[DFT (PBE)] monoclinic strontium hafnium tin oxide Sr2HfSnO6 in C2/m, No. 12, P = 1.5 GPa: electron effective mass m* = 0.39 m₀
[r²SCAN+rVV10] trigonal PbSiN2 in P3m1, No. 156, +1% (0001) biaxial strain (remark: doubtful): electron effective mass m* = 0.60 m₀